DFT results

r2SCAN+U predicts that CrW₂O₆ (space group Cm) has a heat of formation of -2.2 eV atom⁻¹.